CCSD(T)//ωB97X-D3(BJ) gives the unimolecular gas-phase decomposition of MoBr(CO) to MoBr + CO (remark: not checked against measurements) a bond dissociation energy at 0 K of 1.38 eV. r2SCAN-D4//ωB97X-D3(BJ) gives the dissociation of OsOF into OsO and F in the gas phase (remark: not checked against measurements; a ground state's spin is unsure; lacks the spin-orbit correction) a bond dissociation energy at 0 K of 5.41 eV.